Computed values

rev-vdW-DF2 gives substitutional Ta on one Si site 3.1 Å below the Si-terminated C54-TiSi2(111) surface (axes a < b < c) (remark: this method missed its lab check on pure metals; the clean surface is partly reconstructed) a substitution energy (Ta taken from solid Ta, Si returned to solid Si) of 0.99 eV and a segregation energy (from the like site 4.4 Å deep, negative if this site is favored) of -0.54 eV.
r2SCAN on r2SCAN+rVV10 geometries gives a surface O atom (bonded to H and Si, and to Y of the adsorbate; donating an H bond to Cl; 0.1 Å above the adsorbate-free surface's top heavy atom) beside the adsorbed product of the step Y-O-H* + HfCl4 → Y-O-HfCl3* + HCl (earlier: YCp3 binds at O-H and loses Cp as CpH, then H2O replaces the grafted group's Cp with OH, releasing CpH (twice)) on α-cristobalite SiO2(101) with 4.9 single silanols per nm² (coverage 0.61 per nm²) (remark: one OH had gained or lost an atom beforehand, which the equation doesn't show; the product may have lower forms) a Bader charge of O (ground state) of -1.48 e and a Bader charge of O (with the core hole, counting its charge) of -0.86 e.
transition-state theory on ωB97M-V//r2SCAN+rVV10 gives the reaction C5H9O2* + H* → tBuCOOH at a full inhibitor layer of pivalic acid (bound by tBuCOOH + NH2* → C5H9O2* + NH3; 3.4 per nm²) on amorphous Si3N4 with 4.3 NH2 and 4.3 NH per nm² (1.16 nm² cell) (remark: r2SCAN+rVV10 missed its lab check on layers' densities and losses; a higher saddle may lie on the way; its edge-sharing tetrahedra may be unusually reactive; one patch of a glass that a learned potential made; the loss may only thin the layer; the slab has a lower form) a log10 of the net rate per site in s⁻¹, ignoring competing reactions (150 °C) of -28.5, a log10 of the net rate per site in s⁻¹, ignoring competing reactions (250 °C) of -19.4, a log10 of the net rate per site in s⁻¹, ignoring competing reactions (350 °C) of -13.2 and a log10 of the net rate per site in s⁻¹, ignoring competing reactions (450 °C) of -8.9.
PBE0-D3(BJ)//ωB97X-D3(BJ) predicts that the ionizing collision of an electron with a free CoCl2Br molecule producing CoCl2 + Br⁺ + 2e (remark: not checked against measurements) has a thermochemical threshold energy at 0 K of 13.17 eV.
PBEsol on HSE06 geometries gives Ga on Al's site in alpha-Al2O3 (R-3c) (charge -1, spin 1/2, about C3 symmetry, nucleus: O with 3 Al at 1.81 to 1.92 Å, 2.26 Å from the atom with the most spin, mean of 3 alike) (remark: this charge is never the stable one) an isotropic ¹⁷O hyperfine coupling a of -53.3 MHz, an axial ¹⁷O hyperfine coupling b (A∥ = a + 2b) of -5.17 MHz, a quadrupole coupling eQVzz/h of ¹⁷O of 2.14 MHz and a net spin on the atom (in its Voronoi cell) of 0.040 electrons.
r2SCAN with HSE06 band edges predicts that F_O in paratellurite (tellurium dioxide) (remark: this method missed its lab check on levels) has a zero phonon line (hole capture at charge -1) of 2.68 eV, a relaxation energy (hole capture at charge -1) of 0.89 eV, a mean phonon energy (hole capture at charge -1) of 49 meV, a lower bound on the Huang Rhys factor (hole capture at charge -1) of 18.2, a classical barrier to nonradiative capture (hole capture at charge -1) of 0.90 eV and an emission width at 300 K (hole capture at charge -1) of 0.57 eV.
r2SCAN+rVV10 gives wurtzite AlN alloyed with Sc at 8.33% of the cation sites (stress-free, one quasi-random Al44Sc4N48 cell, single domain) a piezoelectric constant e33 of 1.75 C/m², a piezoelectric constant e31 of -0.64 C/m², a piezoelectric constant e15 of -0.30 C/m² and a piezoelectric constant e31,f of a clamped film of -1.27 C/m².
r2SCAN gives Mg_Si in 4H-silicon carbide (4H polytype, charge -2, on the Si site with 4 C at 1.88 to 1.89 Å) (remark: such values missed their lab check) an initial-state C 1s binding-energy shift from the perfect crystal (mean over 3 atoms 2.1 Å from the defect's centre, the lower in value of 2 sorts there) of -2.02 eV and an initial-state C 1s binding-energy shift from the perfect crystal (one atom 2.1 Å from the defect's centre, the higher in value of 2 sorts there) of -1.92 eV.
B3LYP-D4/C-PCM predicts that the first intermediate in the aqueous cleavage of the Si-H bond of Si(SiH3)(SnH3)(OH)-H (a cluster model of SiGeSn) by OH⁻ (3 further explicit waters, etchant at 1 mol/L, associative path; at this point: adduct) has a Si-H distance (bond to the leaving group) of 1.551 Å.
transition-state theory on HSE06-D3(BJ)//r2SCAN+rVV10 with a CCSD(T) cluster correction predicts that the reaction Si2H6(g) + Cl* → SiH3* + SiH3Cl(g) (exchange with a surface group; the two bonds swap partners) at a surface Si atom that is rebonded to a step on Cl-covered Si(001)-2×1 with rebonded SB steps (4.73 nm² cell) (remark: not checked against measurements) has a log10 of the rate constant of crossing the barrier in s⁻¹ (from the adsorbed state, 800 °C) of 0.2 and a log10 of the rate constant of crossing the barrier in s⁻¹ (from the adsorbed state, 1000 °C) of 2.0.
r2SCAN+rVV10 predicts that the etch step HBr(g) → Br (on 1 Al) + H (on 3 Al) (HBr breaking its H-Br bond) on pristine Al(111) surface (1.10 nm² cell) has a zero-point correction to the activation barrier (from the adsorbed state) of -0.09 eV, a zero-point correction to the transition-state energy (relative to the separated reactants) of -0.09 eV, a zero-point correction to the adsorption energy before reaction of 0 eV and a zero-point correction to the reaction energy (from the separated reactants to the product) of 0.01 eV.
HSE06 on r2SCAN geometries predicts that In2O3 (Ia-3) with Ge on 6.25% of the In sites (1.9×10²¹ cm⁻³) (periodic array of neutral dopants, site beside 6 O, at the undoped r2SCAN lattice, site symmetry -3, no spin-orbit coupling) (remark: not checked against measurements; another form is close in energy, and other methods may prefer it) has a Fermi level above the conduction band edge (undoped host with as many electrons in jellium) of 1.774 eV.
r2SCAN gives an O atom (neighbours Ga at 1.83 Å (which has 4 O), Zn at 2.02 Å (4 O), In at 2.08 Å (5 O); 2.63 Å from the defect) at interstitial H (charge -1; as H on metal; nearest metals Ga at 1.5 Å, Ga at 2.8 Å, Zn at 3.0 Å, Ga at 3.1 Å and Zn at 3.7 Å) in amorphous InGaZnO4 of low density (5.24 g/cm³) (remark: not checked against measurements; a learned potential made the glass; usually not the lowest form at this charge; without the cell's charged background, about 0.2 eV higher per unit of positive charge; with the core hole its sign may differ) an initial-state O 1s binding-energy shift (relative to its element's mean in the defect-free film) of -0.48 eV and an initial-state O 1s binding-energy shift (relative to the same atom without the defect) of -0.80 eV.
r2SCAN gives a Ga atom (bonded to 4 O; 3.03 Å from the defect) at an O vacancy (charge 0; the missing O was bonded to 2 In and 1 Ga; nearest metals In at 1.8 Å, In at 2.3 Å, Ga at 2.6 Å, Ga at 3.0 Å and Ga at 3.3 Å) in In-Ga-Zn oxide (amorphous, 3:2:1 metal atomic ratio) (remark: not checked against measurements; a learned potential made the glass; it may ionize in a larger cell; with the core hole its sign may differ) an initial-state Ga 1s binding-energy shift (relative to its element's mean in the defect-free film) of 0.02 eV and an initial-state Ga 1s binding-energy shift (relative to the same atom without the defect) of 0.05 eV.
r2SCAN+rVV10 on rescaled rev-vdW-DF2 geometries predicts that Ag substituting for one Ru atom at a depth of 3.0 Å in Ru(10-10) (remark: the same calculation in rev-vdW-DF2 missed its lab check on pure metals) has a substitution energy (Ag taken from solid Ag, Ru returned to solid Ru) of 1.98 eV and a segregation energy (from the like site 4.6 Å deep, negative if this site is favored) of 0.17 eV.
HSE06 (partly with r2SCAN force constants) + T-matrix and Boltzmann transport gives B_Zr in monoclinic zirconia (charge -1, B relaxed off the site, like an interstitial beside a vacancy, no free-carrier scattering, 1e20 defects/cm³) (remark: the same calculation in r2SCAN missed its lab check on dopants that give free carriers; the defect's scattering is probably a little low; the host's anharmonic force constants fit less well than usual) a mean phonon-defect scattering rate from the force-constant change alone (1.5 THz) of 7.4 ns⁻¹, a mean phonon-defect scattering rate from the force-constant change alone (2 THz) of 29 ns⁻¹, a mean phonon-defect scattering rate from the force-constant change alone (3 THz) of 140 ns⁻¹, a mean phonon-defect scattering rate from the force-constant change alone (4 THz) of 150 ns⁻¹, a mean phonon-defect scattering rate from the force-constant change alone (6 THz) of 160 ns⁻¹ and a mean phonon-defect scattering rate from the force-constant change alone (8 THz) of 200 ns⁻¹.
PBEsol predicts that Pca2₁ Hf0.5Zr0.5O2 with 6.25% Si on the cation sites ((111) film at -1% biaxial strain, one quasi-random Hf15Zr15Si2O64 cell, single domain, axis 1 the long one and 3 along the polarization as counted from fluorite) (remark: not checked against measurements) has an elastic constant C11 of 313 GPa, an elastic constant C22 of 373 GPa, an elastic constant C33 of 368 GPa, an elastic constant C23 of 136 GPa, an elastic constant C13 of 101 GPa and an elastic constant C12 of 133 GPa.
r2SCAN+rVV10 predicts that the reaction Mg(C5H5)2(g) + H* → MgC5H5* + C5H6(g) (exchange with a surface group; the molecule's C atom bonds to the surface group's H atom, and the rest of the molecule stays on the surface) at a surface In atom on InN(0001) surface with hydrogen adatoms (H on three top atoms in four, 1.30 nm² cell) (remark: not checked against measurements) has an adsorption energy before reaction (negative if bound) of -1.12 eV, a reaction energy (from the separated reactants to the separated products) of 0.06 eV, a reaction energy (from the separated reactants to the adsorbed products, before desorption) of -0.53 eV and a desorption energy of the gaseous product of 0.58 eV.
ωB97M-V//ωB97X-D3(BJ) gives the gas-phase dissociation AlH2(SiMe3)⁺ → AlH2⁺ + SiMe3 (remark: not checked against measurements) a dissociation energy at 0 K of 2.00 eV.
r2SCAN gives an excess nitrogen atom in a-Ta2N (in one cell, at the most stable site, with nearby atoms Ta 2.14, Ta 2.14, Ta 2.15, Ta 2.19, Ta 2.20, Ta 2.48 Å away, without zero-point energy) (remark: not checked against measurements; a learned potential made the glass) a solution energy at the most stable site (per atom, from N2 gas) of -2.36 eV.
HSE06 predicts that tetragonal (P42/nmc) ZrO2 with uncompensated O vacancies on 4.69% of the O sites (stress-free, Zr32O61 cell) (remark: the same calculation in r2SCAN+rVV10 missed its lab check) has a mean static permittivity (at fixed strain) of 48.4, a lowest principal static permittivity (at fixed strain) of 18.8, a middle principal static permittivity (at fixed strain) of 60.4 and a highest principal static permittivity (at fixed strain) of 66.0.
r2SCAN+rVV10 predicts that antipolar orthorhombic (Pbca) Hf0.5Zr0.5O2 with Sr on 9.38% of the cation sites and compensating vacancies on 4.69% of the O sites (stress-free, one quasi-random Zr15Hf14Sr3O61 cell) (remark: not checked against measurements) has an energy relative to the polar Pca21 phase of -29.4 meV per formula unit.
r2SCAN + Landauer transport predicts that the bcc Mo(110) / Al-terminated Cmmm Al2Ti(001) junction (listed from the bottom up, matched at 14:4 surface cells, strained by up to 2.4%, each crystal's close-packed rows turned from the last one's by 5°) (remark: this method missed its lab check on sharp joins of pure metals; an idealized interface) has a specific resistance of 3.76 fΩ m², a mean electron reflection probability (incident from the lower Mo) of 84.9 %, a mean electron reflection probability (incident from the upper Al2Ti) of 47.2 % and a Landauer conductance per area of 0.1756 ×10¹⁵ S/m².
HSE06 on r2SCAN geometries gives a Ga atom (bonded to 5 O at 1.87 to 2.25 Å) in amorphous Ga-Zn mixed oxide with a molar Ga-to-Zn ratio of 2:1 (defect-free, quenched sample 2) (remark: such values missed their lab check; a learned potential made the glass) a quadrupole coupling C_Q of ⁷¹Ga of 11.5 MHz.